First-principles data

transition-state theory on HSE06-D3(BJ)//r2SCAN+rVV10 run on chlorinated monoclinic HfO2(-111), with 2.3 terminal Cl and 6.9 bridging Cl per nm², reaction Mo(CO)6 → Mo(CO)5* + CO, 1.31 nm² cell, gas at 10 Pa (remark: r2SCAN+rVV10 missed its lab check on sticking probabilities; includes the strain of a crowded layer) finished: log10 of the net rate per site in s⁻¹, ignoring competing reactions (150 °C) = -9.2, log10 of the net rate per site in s⁻¹, ignoring competing reactions (250 °C) = -7.3, log10 of the net rate per site in s⁻¹, ignoring competing reactions (350 °C) = -5.9, log10 of the net rate per site in s⁻¹, ignoring competing reactions (450 °C) = -4.9
transition-state theory on r2SCAN+rVV10 run on bare Ru(0001), reaction MoCl5 → MoCl4* + Cl* at a full inhibitor layer of butanethiol (bound by BuSH → C4H9S* + ½ H2; 5.7 per nm²), 1.57 nm² cell, gas at 10 Pa (remark: not checked against measurements; each molecule is taken to wait as the bound ion; from a constrained structure, not a true saddle; the adsorbed precursor is ionized, so this holds only at about one per cell; the inhibitors move aside, over an unknown barrier; the top may be a constrained point on the way into the layer; with estimated vibrations) finished: log10 of the prefactor of the reaction from the adsorbed state in s⁻¹ (400 °C) = 11.8